Formula & Symmetry & Theory & Result \\
\hline
Ti4Ga5Sn & P4/m & r2SCAN & ⟨V$_{Bader}$⟩(Ti) 11.9 Å3; ⟨V$_{Bader}$⟩(Ga) 18.1 Å3; ⟨V$_{Bader}$⟩(Sn) 24.0 Å3 \\
Bi$_2$CuNbO$_6$ & P2$_1$/c & r2SCAN & ⟨V$_{Bader}$⟩(Bi) 18.0 Å3; ⟨V$_{Bader}$⟩(Cu) 13.7 Å3; ⟨V$_{Bader}$⟩(Nb) 9.1 Å3; ⟨V$_{Bader}$⟩(O) 13.4 Å3 \\
Fe$_2$I$_8$Sb & Cm & r²SCAN+U+rVV10 & ⟨V$_{Bader}$⟩(Fe) 15.0 Å3; ⟨V$_{Bader}$⟩(Sb) 23.4 Å3; ⟨V$_{Bader}$⟩(I) 48.0 Å3 \\
MgNiPdZn & I-4m2 & r2SCAN & ⟨V$_{Bader}$⟩(Mg) 5.1 Å3; ⟨V$_{Bader}$⟩(Ni) 15.6 Å3; ⟨V$_{Bader}$⟩(Pd) 20.5 Å3; ⟨V$_{Bader}$⟩(Zn) 13.2 Å3 \\
AlPt$_5$ & Cmmm & r2SCAN & ⟨V$_{Bader}$⟩(Pt) 17.0 Å3; ⟨V$_{Bader}$⟩(Al) 4.8 Å3 \\
Co$_3$CrN$_4$ & I$\bar{4}$2m & r2SCAN & ⟨V$_{Bader}$⟩(Co) 9.4 Å3; ⟨V$_{Bader}$⟩(Cr) 8.0 Å3; ⟨V$_{Bader}$⟩(N) 10.9 Å3 \\
V3GeC2 & P63/mmc & r2SCAN & ⟨V$_{Bader}$⟩(V) 8.5 Å3; ⟨V$_{Bader}$⟩(Ge) 18.3 Å3; ⟨V$_{Bader}$⟩(C) 10.7 Å3 \\
LaHO & P4/nmm & r2SCAN & ⟨V$_{Bader}$⟩(La) 19.8 Å3; ⟨V$_{Bader}$⟩(O) 16.0 Å3; ⟨V$_{Bader}$⟩(H) 10.7 Å3 \\
As$_2$LaNi$_2$Sc & P$\bar{3}$m1 & r2SCAN & ⟨V$_{Bader}$⟩(La) 21.6 Å3; ⟨V$_{Bader}$⟩(Sc) 10.6 Å3; ⟨V$_{Bader}$⟩(Ni) 15.3 Å3; ⟨V$_{Bader}$⟩(As) 22.4 Å3 \\
B$_2$LaMgNi$_8$ & P6/mmm & r2SCAN & ⟨V$_{Bader}$⟩(La) 19.3 Å3; ⟨V$_{Bader}$⟩(Mg) 5.8 Å3; ⟨V$_{Bader}$⟩(Ni) 13.0 Å3; ⟨V$_{Bader}$⟩(B) 7.9 Å3 \\
InO$_9$Ta$_3$ & Pnma & r2SCAN & ⟨V$_{Bader}$⟩(In) 11.7 Å3; ⟨V$_{Bader}$⟩(Ta) 8.9 Å3; ⟨V$_{Bader}$⟩(O) 12.1 Å3 \\
C5H8Cl3MnNO & P21/c & r²SCAN+rVV10 & ⟨V$_{Bader}$⟩(N) 13.5 Å3; ⟨V$_{Bader}$⟩(H) 4.6 Å3; ⟨V$_{Bader}$⟩(Mn) 10.9 Å3; ⟨V$_{Bader}$⟩(C) 11.0 Å3; ⟨V$_{Bader}$⟩(O) 17.6 Å3; ⟨V$_{Bader}$⟩(Cl) 30.5 Å3 \\
C$_{12}$H$_{12}$ClCuN$_5$O$_6$ & P$\bar{1}$ & r²SCAN+rVV10 & ⟨V$_{Bader}$⟩(Cu) 10.1 Å3; ⟨V$_{Bader}$⟩(C) 9.7 Å3; ⟨V$_{Bader}$⟩(O) 17.4 Å3; ⟨V$_{Bader}$⟩(N) 12.9 Å3; ⟨V$_{Bader}$⟩(H) 4.6 Å3; ⟨V$_{Bader}$⟩(Cl) 5.4 Å3 \\
AuCu & Pmma & r2SCAN & ⟨V$_{Bader}$⟩(Cu) 10.9 Å3; ⟨V$_{Bader}$⟩(Au) 18.1 Å3 \\
MnPd$_4$Zn & C2/m & r2SCAN & ⟨V$_{Bader}$⟩(Mn) 10.6 Å3; ⟨V$_{Bader}$⟩(Pd) 16.5 Å3; ⟨V$_{Bader}$⟩(Zn) 10.9 Å3 \\
As$_3$Ba$_2$Ti & Cmcm & r²SCAN+rVV10 & ⟨V$_{Bader}$⟩(Ba) 28.2 Å3; ⟨V$_{Bader}$⟩(Ti) 11.3 Å3; ⟨V$_{Bader}$⟩(As) 34.0 Å3 \\
Li$_4$PbSnSr$_2$ & Pmm2 & r2SCAN & ⟨V$_{Bader}$⟩(Li) 4.3 Å3; ⟨V$_{Bader}$⟩(Sr) 24.5 Å3; ⟨V$_{Bader}$⟩(Pb) 72.9 Å3; ⟨V$_{Bader}$⟩(Sn) 72.5 Å3 \\
Au$_2$Mg$_4$Y & P4$_2$/mnm & r2SCAN & ⟨V$_{Bader}$⟩(Y) 18.0 Å3; ⟨V$_{Bader}$⟩(Mg) 9.0 Å3; ⟨V$_{Bader}$⟩(Au) 48.2 Å3 \\
CsLiY2S4 & Cmcm & r²SCAN+rVV10 & ⟨V$_{Bader}$⟩(Cs) 33.3 Å3; ⟨V$_{Bader}$⟩(Li) 3.2 Å3; ⟨V$_{Bader}$⟩(Y) 14.9 Å3; ⟨V$_{Bader}$⟩(S) 32.4 Å3 \\
SrCuV2O7 & Pnma & r²SCAN+U & ⟨V$_{Bader}$⟩(Sr) 16.9 Å3; ⟨V$_{Bader}$⟩(Cu) 9.8 Å3; ⟨V$_{Bader}$⟩(V) 7.5 Å3; ⟨V$_{Bader}$⟩(O) 15.0 Å3 \\
orthorhombic SrSnO3 & Pnma & r2SCAN & ⟨V$_{Bader}$⟩(Sr) 16.0 Å3; ⟨V$_{Bader}$⟩(Sn) 9.6 Å3; ⟨V$_{Bader}$⟩(O) 13.6 Å3 \\
EuGe$_2$O$_7$Th & C2 & r2SCAN & ⟨V$_{Bader}$⟩(Eu) 19.5 Å3; ⟨V$_{Bader}$⟩(Th) 19.1 Å3; ⟨V$_{Bader}$⟩(Ge) 8.1 Å3; ⟨V$_{Bader}$⟩(O) 16.7 Å3 \\
AlSi2Te6 & C2/c & r²SCAN+rVV10 & ⟨V$_{Bader}$⟩(Al) 8.5 Å3; ⟨V$_{Bader}$⟩(Si) 15.4 Å3; ⟨V$_{Bader}$⟩(Te) 42.7 Å3 \\
AmGeRbS$_4$ & P2$_1$ & r²SCAN+rVV10 & ⟨V$_{Bader}$⟩(Rb) 28.4 Å3; ⟨V$_{Bader}$⟩(Am) 20.2 Å3; ⟨V$_{Bader}$⟩(Ge) 12.1 Å3; ⟨V$_{Bader}$⟩(S) 31.3 Å3 \\